Simulation summary

| formula | space group | functional | formation energy [eV per atom] |
|---|---|---|---|
| Ba1 Fe2 Ga9 | No. 191 | r2SCAN | -0.23 |
| K3 Pb1 Pu3 S8 | No. 166 | r2SCAN+rVV10 | -1.65 |
| C₁₆H₁₆ClNO₃S | No. 4 | r2SCAN+rVV10 | -0.18 |
| Mg1 Rh2 Sc1 | No. 123 | r2SCAN | -0.84 |
| Fe7 Ir1 | No. 123 | r2SCAN | -0.09 |
| Mo2 Nb1 Ti1 | No. 225 | r2SCAN | -0.08 |
| LaCu2Sb2O4Te2 | I4/mmm | r2SCAN+rVV10 | -1.45 |
| Cl6 Li1 Na1 Te1 | No. 163 | r2SCAN+rVV10 | -1.39 |
| Mg1 Na2 Se4 Zn2 | No. 12 | r2SCAN | -1.10 |
| Nb1 O5 Ta1 | No. 9 | r2SCAN | -2.94 |
| P2 Sr4 Te1 | No. 227 | r2SCAN+rVV10 | -1.41 |
| argyrodite-type Ag₇TaS₆ | No. 7 | r2SCAN | -0.38 |